DFT results

hexagonal YGa2(10-11)/cubic CdTe(110) interface / r²SCAN+rVV10 (remark: this method failed a lab check: work of separation) / work of separation W_sep: 0.91 J m⁻²
NbPd3/AlSb(110) Schottky contact / DFT (r2SCAN) / interfacial energy γ: -0.34 J m⁻²
junction between CdSSe (68.75% Se) and ZnSTe (81.25% Te), (001) orientation, at the in-plane lattice constant of ZnTe / HSE06 + spin-orbit coupling / conduction band offset of the second layer with respect to the first layer: 1.073 eV / valence band offset of the first layer with respect to the second layer: -0.813 eV / theoretical band gap of the first layer: 1.523 eV / theoretical band gap of the second layer: 1.783 eV
trigonal Si3N4(10-10)/monoclinic Ga2O3(100) interface / r²SCAN+rVV10 / work of separation W_sep: 1.73 J m⁻² / shortest film–substrate distance: 1.60 Å / potential step due to the interface dipole: 0.48 eV
C15 PrMg2(111) on top of InSe(0001) (P63/mmc) / r²SCAN+rVV10 with HSE06 band edges (remark: this method failed a lab check: a barrier's change between two metals on one substrate; 4f levels left out) / barrier height ΦBn: 0.49 eV / barrier height ΦBp: 0.63 eV
amorphous Ca0.6Hf0.4O1.4 on 4H-SiC / r²SCAN with hybrid band edges (remark: a learned potential made the glass) / valence band offset (hole barrier): 2.71 eV
2D heterostructure WTeSe/HfSe2 / r²SCAN+rVV10 with HSE06 band edges / conduction band offset of the top layer with respect to the bottom layer: 0.815 eV
ML HfSe2 in contact with Co(10-10) / r²SCAN+rVV10 with HSE06 band edges (remark: this method failed a lab check: a barrier's change between two contacts, against spectra) / barrier height ΦBn: 0.211 eV / barrier height ΦBp: 0.925 eV
Ir/Ge(001) Schottky contact / DFT (r2SCAN) / interfacial energy γ: 0.18 J m⁻²
rhombohedral KHoS2(10-14)/tetragonal ZnSnAs2(110) interface / r²SCAN+rVV10 / work of separation W_sep: 0.52 J m⁻² / shortest film–substrate distance: 2.49 Å / potential step due to the interface dipole: -1.13 eV
junction between Ge and HgZnS (37.5% Hg), (110) orientation, at the in-plane lattice constant of GaAs / HSE06 + spin-orbit coupling / valence band offset of the first layer with respect to the second layer: 1.522 eV / theoretical band gap of the first layer: 0.711 eV / theoretical band gap of the second layer: 1.797 eV
Nb3Ga on c-BN(110) / r²SCAN with HSE06 band edges (remark: this method failed its lab check) / barrier height ΦBn: 2.84 eV / barrier height ΦBp: 2.94 eV
amorphous Nb0.9Mg0.1O1.43N0.61 on GaN / dielectric-dependent PBE0 (remark: a learned potential made the glass) / theoretical insulator band gap: 3.285 eV
BiYO3/BaSnO3 on BaSnO3(001) / a dielectric-dependent hybrid + spin-orbit coupling / valence band offset of the first layer with respect to the second layer: 1.384 eV / theoretical band gap of the first layer: 3.602 eV / theoretical band gap of the second layer: 3.031 eV
PtAl2/InP(110) Schottky contact / DFT (r2SCAN) / interfacial energy γ: 0.76 J m⁻²
crystalline NiRh/amorphous Al2O3 gate stack / DFT (r2SCAN) (remark: a learned potential made the glass; this method failed its lab check) / metal gate effective work function: 5.057 eV